At the r2SCAN+rVV10 level, the band of the torsion of OH bonded to B (mixed with the torsion of OH bonded to Si; the higher in wavenumber of 2 such; one mode per cell) at the reacting site before the step B-O-H* + Hf(NMe2)4 → B-O-Hf(NMe2)3* + HNMe2 (earlier: BCl3 binds at O-H and loses Cl as HCl, then H2O replaces the grafted group's Cl with OH, releasing HCl (twice)) on hydroxylated (101) face of α-cristobalite SiO<sub>2</sub> with 4.9 OH nm⁻² present as single silanols (cell area 1.6 nm²) (remark: such values missed their lab check in r2SCAN+rVV10) shows a vibrational frequency in the harmonic approximation of 559 cm⁻¹. According to r2SCAN+rVV10, the band of the rock of NH2 bonded to N and Rh (mixed with the twist of NH2 bonded to N and Rh; bend of NH bonded to N and two Rh; one mode per cell) at the reacting site after the step N2H4 → NHNH2* + H* (N2H4 dissociates at a bond to H) on clean Rh(111) surface (cell area 1.0 nm²) (remark: such values missed their lab check in r2SCAN+rVV10; the product may have lower forms) has a vibrational frequency in the harmonic approximation of 625 cm⁻¹ and a harmonic frequency with H replaced by D of 468 cm⁻¹.